First-principles data

Crystal	Space group	Method	N(E) within ~0.2 eV of EF [states/eV per atom]	Isotropic shear modulus μ (Hill approximation) [GPa]	VRH Young's modulus [GPa]	C11 [GPa]	C12 [GPa]	C13 [GPa]
La3P2	R-3m	DFT-PBEsol	0.936	8.50	23.64	74.14	26.31	18.29